Calculated properties

- tetragonal Ag2AsKO4 [No. 121]: DFT-r2SCAN conduction-band density-of-states effective mass 0.33 m_0, conduction band effective density of states Nc at 300 K 4.8e+18 cm⁻³, E_CB2 − E_CB1 4.53 eV, valence-band hole effective mass 1.2 m_0, density of states effective mass of holes 1.3 m_0, NV (300 K) 3.6e+19 cm⁻³